Calculated properties

* AlHCl₂ on η2-CuAl(001), Al/Cu termination, axes chosen so that b < c < a: rev-vdW-DF2 (remark: this method missed its lab check on binding energies) harmonic free energy of adsorption at 10 Pa (200 °C) -0.79 eV, harmonic free energy of adsorption at 10 Pa (300 °C) -0.53 eV, harmonic free energy of adsorption at 10 Pa (400 °C) -0.28 eV
* 4H-SiC, substitutional Mo impurity at the Si site, 4H polytype, charge +1, spin 1/2, on the quasi-cubic site of Si, about Cs symmetry, nucleus: Si with 4 C at 1.88 to 1.90 Å, 3.18 Å from the atom with the most spin, mean of 6 alike: hybrid DFT (HSE06) net spin on the atom (in its Voronoi cell) 0.015 electrons, net s spin on the atom (in its PAW sphere) 0.004 electrons, net p spin on the atom (in its PAW sphere) 0.007 electrons
* the aqueous conversion of [VOF(OH)(H2O)3] (distorted octahedral, doublet) to [VOF(OH)(H2O)2] (trigonal bipyramidal, doublet), balanced by liquid water: LC-ωPBE-D3(BJ)/SMD//B3LYP-D4 with no outer waters (remark: not checked against measurements) standard Gibbs energy change at 25 °C -21.0 kJ/mol
* In-Zn-O in the amorphous phase (In:Zn at. ratio 1:5), Zn atom (bonded to 5 O at 1.99 to 2.21 Å), defect-free, melt-quenched sample 5: DFT (r2SCAN) (remark: such values missed their lab check; a learned potential made the glass) quadrupole coupling C_Q of ⁶⁷Zn 13.5 MHz, field-gradient asymmetry η 0.32
* added oxygen atom in amorphous W₆₄B₂₀N₁₆, mean across simulation cells, at the energetically most favorable site: DFT (r2SCAN) (remark: a most stable site has a host atom moved to another place, and a lower one may have been missed; a learned potential made the glass) distance from O to the nearest host atom 2.06 Å, coordination number of O 4.3
* NiCl₂(101̄4) carrying one additional NiCl₂ formula unit, reaction Ni* + 2 Cl* + 2 HBr(g) → NiBr2(g) + 2 HCl(g) at the added Ni atom (originally bonded to 4 Cl), 1.44 nm² slab cell: RPBE//r2SCAN+rVV10 (remark: r2SCAN+rVV10 missed its lab check on which materials etch; its electronic state is in doubt) overall reaction energy per atom removed -0.12 eV
* In-Ga-O in the amorphous phase (In:Ga at. ratio 1:2), Ga atom (neighbours O at 1.81, 1.83, 1.83 and 1.85 Å; nearest metal Ga at 2.99 Å; 2.44 Å from the defect) at interstitial H (charge +1; as a hydroxyl; nearest metals Ga at 2.4 Å, In at 2.6 Å, In at 2.7 Å, In at 3.0 Å and Ga at 3.1 Å): DFT (r2SCAN) (remark: such values missed their lab check; a learned potential made the glass) quadrupole coupling C_Q of ⁷¹Ga -14.9 MHz, field-gradient asymmetry η 0.52
* α-cristobalite SiO2(101) with 4.9 single silanols per nm², band of the N-Si stretch of SiH bonded to two N and O (mixed with the symmetric N-C stretch of CH3 bonded to N; one mode per cell) at the reacting site after the step Hf-O-H* + SiH(NMe2)3 → Hf-O-SiH(NMe2)2* + HNMe2 (earlier: HfCl4 binds at O-H and loses Cl as HCl, then H2O replaces the grafted group's Cl with OH, releasing HCl (three times)), 1.6 nm² cell: DFT (PBEsol) (remark: the product may have lower forms) mean length of the stretching bonds 1.814 Å
* Ga-Zn-O in the amorphous phase (Ga:Zn at. ratio 1:2), O atom (bonded to 4 Zn; 3.17 Å from the defect) at an O vacancy (charge +2; the missing O was bonded to 2 Ga and 1 Zn; nearest metals Zn at 2.8 Å, Ga at 2.9 Å, Ga at 3.0 Å, Zn at 3.0 Å and Ga at 3.3 Å): DFT (r2SCAN) (remark: not checked against measurements; a learned potential made the glass; includes a lasting rearrangement of the glass; without the cell's charged background, about 0.2 eV higher per unit of positive charge; with the core hole its sign may differ) initial-state O 1s binding-energy shift (relative to its element's mean in the defect-free film) -0.17 eV, initial-state O 1s binding-energy shift (relative to the same atom without the defect) 0.54 eV
* hydroxylated monoclinic HfO2(-111), with 2.3 terminal OH and 2.3 bridging OH per nm², band of the scissor of CH2 bonded to C and Ga (2 modes per cell) at the reacting site after the step O-H* + GaEt3 → O-GaEt2* + C2H6, 1.3 nm² cell: rev-vdW-DF2 (remark: such values missed their lab check in r2SCAN+rVV10; the product may have lower forms) harmonic wavenumber (intensity-weighted mean) 1397 cm-1
* F- and NH-terminated amorphous Si₃N₄ (4.3 and 4.3 per nm², respectively), Al atom (bonded to 3 Cl, and to N of the surface) of intact adsorbed AlCl3, coverage = 0.86/nm2: PBEsol ΔSCF on r2SCAN+rVV10 geometries (remark: not checked against measurements; one small patch, and a learned potential made the glass; the surface is metastable, as it has a lower form) core-level Al 2p3/2 binding-energy shift (relative to Al bonded to 3 Cl in gaseous AlCl3) -3.05 eV
* niobium nitride NbN (Fm3̄m), stretched along [111] with all other stress components relaxed to a constant 2 GPa hydrostatic tension, stress and strain in excess of their hydrostatic values: DFT (r2SCAN) (remark: in r2SCAN the structure is unstable, or nearly so, even before it's strained) distance between the Nb-N neighbours that the load stretches most (at 57.5% tensile strain) 2.595 Å, distance between the Nb-N neighbours that the load stretches most (at 60% tensile strain) 2.619 Å